Computed values

When RbCdIrBr₄Cl₂ [C2, #5] ((100) biaxial strain, ε = +3.6%) is calculated with DFT-r2SCAN (remark: without LO-TO splitting), the highest zone-center phonon frequency is 310 cm⁻¹.